## Au₃Ag₂In₂Bi₃ (space group C2/m)
PET-OMat-S (machine-learned potential) results
average volume per atom: 25 A^3/atom

## ReCl₆ (rhenium(VI) chloride) (space group R-3), -2% [0001] uniaxial strain
r2SCAN+rVV10 results
average volume per atom: 23 A^3/atom

## Ti₃Ta₃Al₂C₄ (space group P-3m1), (11-20)-plane biaxial strain: +1.6%
PBE results
average volume per atom: 13 A^3/atom

## MoIrCoNi (space group Pmmm)
PBEsol results
DOS within ~0.2 eV of E_F: 1.090 states/eV per atom
average v_F: 2.377 10⁵ m/s

## Na₂BiSbTe₄ (space group C2/m)
PBEsol results
remark: doubtful
hole effective mass m_h* harmonically averaged over directions: 0.477 m0

## SrPbS₂ (space group R-3m)
PBEsol results
average volume per atom: 26 A^3/atom

## W₃VS₈ (space group Pmm2), strained +1.2% in shear between [001] and [100]
PBE+D3(BJ) results
DOS within ~0.4 eV of E_F: 0.235 states/eV per atom
energy difference ΔE with respect to the unstrained lattice: 0.712 meV per atom
τ_shear: 1.114 GPa

## ZrTiS4 (space group P-3m1), +3.6% shear strain between [0001] and [1-100]
MACE-MPA-0+D3(BJ) (machine-learned potential) results
wavenumber of the lowest-lying optical phonon at the Brillouin zone centre (negative if imaginary): 26.63 cm⁻¹

## KB2C6 (space group Amm2), +1% uniaxial strain along [010]
SevenNet-0 (machine-learned potential) results
average volume per atom: 14 A^3/atom

## alpha-Al2O3 (space group R-3c)
HSE06@PBE results
theoretical energy gap: 7.7 eV
lab value: band gap 8.8 eV (α, 300 K)

## PtPdAu2 (space group P2/m), +1.5% uniaxial strain along [100]
PBEsol results
remark: doubtful: the average over energy may be far from the value at the Fermi level itself, and can even change the other way
DOS within ~0.4 eV of E_F: 0.656 states/eV per atom

## YSc₃GaN₅ (space group R3m)
r2SCAN results
ε(0): 52